Computed values

LDA predicts that Nb8Re in I4/mmm (at 4 GPa) has a density of electronic states g(E) within roughly 0.2 eV on either side of the Fermi level of 1.098 states/eV per atom. PBEsol predicts that W3Mo3Pt2 in P-4m2 (+2.4% biaxial strain in the (001) plane, other dimensions held) has a density of electronic states g(E) within roughly 0.2 eV on either side of the Fermi level of 0.857 states/eV per atom, an energy relative to the unstrained structure of 33.26 meV/atom and an average in-plane stress (σ_xx + σ_yy)/2 (tensile > 0) of 13.98 GPa. PBEsol gives BiCu2 in P63/mmc, hexagonal a density of electronic states g(E) within roughly 0.2 eV on either side of the Fermi level of 0.375 states/eV per atom. LDA predicts that Ni4PtSr in P-6m2, hexagonal has a density of electronic states g(E) within roughly 0.2 eV on either side of the Fermi level of 1.462 states/eV per atom, a spin polarization P close to the Fermi level of -15.25 % and a largest single-site spin moment (m_max) of 0.209 μB. PBEsol predicts that Y4Zn4AlPb in P4/m (-2.4% biaxial strain in the (100) plane, other dimensions held) has a density of electronic states g(E) within roughly 0.2 eV on either side of the Fermi level of 0.677 states/eV per atom, an energy relative to the unstrained structure of 14.25 meV/atom and an average in-plane stress (σ_xx + σ_yy)/2 (tensile > 0) of -4.583 GPa. OFR2 gives Ti5Co4Nb in P4/mmm, tetragonal (pressure: 9 GPa) a density of electronic states g(E) within roughly 0.2 eV on either side of the Fermi level of 0.743 states/eV per atom, a spin polarization P close to the Fermi level of 35.95 % and a largest single-site spin moment (m_max) of 1.045 μB. PBEsol gives CoIrFe4Ge2 in P-4m2, tetragonal a density of electronic states g(E) within roughly 0.2 eV on either side of the Fermi level of 0.484 states/eV per atom, a spin polarization P close to the Fermi level of 4.82 % and a largest single-site spin moment (m_max) of 2.735 μB. LDA gives Au8W in I4/mmm, tetragonal a density of electronic states g(E) within roughly 0.2 eV on either side of the Fermi level of 0.553 states/eV per atom. PBEsol gives Au4HfScSi2 in Amm2, orthorhombic (-1.6% biaxial strain parallel to (001)) a density of electronic states g(E) within roughly 0.2 eV on either side of the Fermi level of 0.286 states/eV per atom, an energy relative to the unstrained structure of 7.241 meV/atom and an average in-plane stress (σ_xx + σ_yy)/2 (tensile > 0) of -4.291 GPa. HSE06 predicts that ZrAg3S4 in P-43m has a density of electronic states g(E) within roughly 0.2 eV on either side of the Fermi level of 0.541 states/eV per atom. PBEsol+U gives Sn4C3O in Cmmm, orthorhombic a density of electronic states g(E) within roughly 0.2 eV on either side of the Fermi level of 0.195 states/eV per atom. r²SCAN predicts that MoRu3 in Pmm2 (+2% uniaxial strain along [010]) has a density of electronic states g(E) within roughly 0.2 eV on either side of the Fermi level of 0.900 states/eV per atom, an avg. Fermi velocity v_F of 4.703 10⁵ m/s, an energy relative to the unstrained structure of 8.649 meV/atom and a uniaxial tensile stress (negative in compression) of 9.836 GPa. PBEsol gives Mo3W2Nb4 in P-3m1, trigonal (-0.5% biaxial strain parallel to (0001)) (remark: doubtful) a density of electronic states g(E) within roughly 0.2 eV on either side of the Fermi level of 0.551 states/eV per atom. r²SCAN gives SnTa3C4 in Pm, monoclinic a density of electronic states g(E) within roughly 0.2 eV on either side of the Fermi level of 0.420 states/eV per atom. r²SCAN predicts that NiCuSn in Imma (at 4.5 GPa) has a density of electronic states g(E) within roughly 0.2 eV on either side of the Fermi level of 0.520 states/eV per atom. r²SCAN+SOC gives AlCu2Mo in P4/mmm, tetragonal a density of electronic states g(E) within roughly 0.2 eV on either side of the Fermi level of 0.266 states/eV per atom.